DFT results

[DFT (r2SCAN)] Ca4Ni3In16 in P4/mmm, tetragonal: distance between the nearest nickel and indium atoms = 2.55 angstrom, In–In nearest-neighbor distance = 2.90 angstrom, distance between the nearest calcium and indium atoms = 3.27 angstrom
[DFT (r2SCAN)] ScZrAs2 in P4/mmm, tetragonal: PDOS(EF) of scandium 3d orbitals per eV per atom of Sc = 0.45, PDOS(EF) of zirconium 4d orbitals per eV per atom of Zr = 0.73, PDOS(EF) of arsenic 4s orbitals per eV per atom of As = 0.005, PDOS(EF) of arsenic 4p orbitals per eV per atom of As = 0.097
[DFT (r2SCAN)] NdNi2Sb2 in I4/mmm, tetragonal: cell volume per atom = 20.1 Å3/atom
[DFT (r2SCAN)] AgZn8 in I4/mmm, tetragonal: reflectance at 450 nm = 81 %, reflectance at 550 nm = 89 %, reflectance at 633 nm = 90 %, reflectance at 650 nm = 90 %